Calculated properties

At the hybrid DFT (HSE06) level, the (10-11) surface of TaNiSi (R-3m) (6.6 Å film) shows an electron work function of 4.75 eV.
At the DFT (r2SCAN) level, the (110) face of Ag1 Zn1 Zr4 (P4/mmm, No. 123) (6.9 Å film) shows an electron work function of 4.01 eV.
According to DFT (r2SCAN), the (010) face of Ga1 Pd8 Te2 (P-1, No. 2) (12.0 Å film) has an electron work function of 4.60 eV.
At the r2SCAN+D3(BJ)-ATM level, the (110) surface of Ti4RuAg (P4/mmm) (4.2 Å film) shows an electron work function of 4.06 eV.
According to r2SCAN+rVV10, the (110) face of Al1 Co2 Sb1 Ta2 (I-42d, No. 122) (8.2 Å film) has an electron work function of 4.40 eV.
According to DFT (r2SCAN), the (110) face of Ga2 La1 Sc1 (Fm-3m, No. 225) (12.5 Å film) has an electron work function of 3.52 eV.
According to DFT (PBEsol), the (100) surface of Ir2PdSi2 (P4/mbm) (17.5 Å film) has an electron work function of 5.09 eV.
According to DFT (PBEsol), the (110) face of Ga1 Ge1 Pt1 (F-43m, No. 216) (10.5 Å film) has an electron work function of 4.78 eV.
At the r2SCAN+SOC level, the (100) face of Cu3 Rh1 (I4/mmm, No. 139) (3.7 Å film) shows an electron work function of 4.80 eV.
According to DFT (PBEsol), the (110) face of Ba1 Pt1 Sr1 (F-43m, No. 216) (5.3 Å film) has an electron work function of 2.50 eV.
According to BLYP, the (110) surface of Sc3Au2Cu (P4/mmm) (4.7 Å film) has an electron work function of 2.67 eV.
According to DFT (PBEsol), a (110) film of Cr3Pd2 (about 8 Å thick, with Ta for the outermost Cr) has an electron work function of 4.65 eV.